Computed values

Ca₃V₂O₈ (space group C2/m, no. 12), uniaxially strained by -2.25% along [010] | r2SCAN+rVV10 | theoretical smallest direct gap: 4.010 eV; vs experimental value: unstrained Ca3V2O8 (R3c): optical gap 3.5 eV (fundamental absorption boundary, optical absorption)
Cd₇BeS₆Se₂ (space group P3m1, no. 156), (112̄0) in-plane biaxial strain of -1% | HSE06 | theoretical smallest direct gap: 1.723 eV | energy relative to the unstrained cell: 1.528 meV/atom | mean in-plane stress, positive in tension: -0.842 GPa
CdI2-type SiS2 (space group P-3m1) | HSE12s | theoretical smallest direct gap: 2.861 eV
C5H9NO6S (space group P-1) | MS-PBEl | theoretical smallest direct gap: 3.712 eV